Computed values

1. TiPtAu(1 1 0) slab (P4/nmm, No. 129), 9.5 Å film: PBEsol vacuum work function 4.81 eV
2. NbPtSi(1 1 0) slab (Pnma, No. 62), 6.6 Å film: HSE06 vacuum work function 4.42 eV
3. CaNbB₄(112̄0) slab (P6/mmm, No. 191), 4.6 Å film: LDA vacuum work function 3.59 eV
4. NbCu₂, (110)-oriented slab, about 10 Å thick ({100} on the underlying cubic axes), with Ru for the outermost Cu: r2SCAN vacuum work function 4.77 eV
5. La4GaSb (C2/c), (100) surface, 4.1 Å film: PBEsol vacuum work function 2.94 eV
6. Ir₄Rh(1 1 0) slab (I4/m, No. 87), 12.8 Å film: optB88-vdW vacuum work function 5.22 eV
7. WSi₂C₃(0 1 0) slab (Imm2, No. 44), 19.1 Å film: HLE17 vacuum work function 6.36 eV
8. Pd₂Cu₂Sn(0 1 0) slab (C2/m, No. 12), 8.0 Å film: r2SCAN vacuum work function 4.67 eV
9. MoRh₄(1 1 0) slab (I4/m, No. 87), 4.3 Å film: PBEsol vacuum work function 4.66 eV
10. CaRh2GaGe (I4mm), (100) surface, 8.3 Å film: HSE06 vacuum work function 4.08 eV
11. CaPd₂Zn₂(1 0 0) slab (I4/mmm, No. 139), 8.2 Å film: r2SCAN+D3(BJ)-ATM vacuum work function 3.73 eV
12. Y₃Se₂S₂(0 0 1) slab (C2/m, No. 12), 13.6 Å film: WC vacuum work function 3.88 eV
13. FePt₂Au(112̄0) slab (R3̄m, No. 166), 8.3 Å film: r2SCAN vacuum work function 4.83 eV
14. Pt₂GeBi(1 0 0) slab (Pbcm, No. 57), 7.8 Å film: PBEsol vacuum work function 4.27 eV
15. W₂Ga₂Al₇, (010)-oriented slab, about 12 Å thick (on the ordered crystal's own axes): PBEsol vacuum work function 4.06 eV
16. TaAu5 (C2/m), (100) surface, 17.9 Å film: vdW-DF3-opt1 vacuum work function 4.78 eV
17. Y₃Ni₂CuAl₃, (101̄0)-oriented slab, about 12 Å thick (on the ordered crystal's own axes), with Sc for the outermost Y: HSE06 vacuum work function 3.31 eV
18. MoNiSi(1 0 0) slab (Pnma, No. 62), 8.9 Å film: SOGGA vacuum work function 4.80 eV
19. Y₂PtIn, (110)-oriented slab, about 10 Å thick (on the ordered crystal's own axes), with Ga for the outermost In: PBEsol vacuum work function 3.33 eV
20. Zr₃NbC₂N₂(112̄0) slab (P6̄m2, No. 187), 7.9 Å film: HISS vacuum work function 3.70 eV
21. BaAuGe, (112̄0)-oriented slab, about 9 Å thick (on the ordered crystal's own axes), with La for the outermost Ba: rVV10 vacuum work function 3.89 eV
22. CaIr₂Sn₂(1 1 0) slab (P4/nmm, No. 129), 6.5 Å film: PBEsol vacuum work function 3.79 eV
23. Y₂HfGa₂, (100)-oriented slab, about 14 Å thick (on the ordered crystal's own axes): PBEsol vacuum work function 3.21 eV
24. Pd₂NiGe₄(112̄0) slab (R3̄m, No. 166), 9.6 Å film: HSE12s vacuum work function 4.72 eV
25. VAl12 (Im-3), (001) surface, 11.3 Å film: LDA vacuum work function 4.25 eV
26. Ti2SnN (R3m), (11-20) surface, 4.6 Å film: HSE12s vacuum work function 3.52 eV
27. TiCo2NiSi2 (P21/m), (010) surface, 5.4 Å film: r2SCAN vacuum work function 4.69 eV
28. BaCo2Ga5 (Immm), (010) surface, 17.2 Å film: HSE06 vacuum work function 3.61 eV
29. TaNi₂Al₅(1 0 0) slab (I4/mmm, No. 139), 3.9 Å film: SG4 vacuum work function 4.37 eV
30. TiNb2Ru6Al3 (Immm), (001) surface, 6.5 Å film: HSE12s vacuum work function 4.47 eV
31. LaRhPtAl₂(1 0 0) slab (P4/nmm, No. 129), 8.7 Å film: r2SCAN vacuum work function 3.79 eV
32. Y4ZnAl3 (P4/mmm), (110) surface, 7.5 Å film: r2SCAN vacuum work function 3.67 eV